{"compound": "Rb2LiIrI5Br", "space_group": "#8", "method": "DFT-HSE06", "remark": "doubtful: it includes the strain energy of another functional's geometry", "energy of mixing from Rb2LiIrBr6 and Rb2LiIrI6 in the P-3m1 structure [meV/atom]": 1.831}